First-principles data

rhombohedral Ti5CN4 [R-3m, No. 166]; the RPA on formation and cohesion (on r²SCAN's orbitals); RPA cohesive energy: 6.53 eV/atom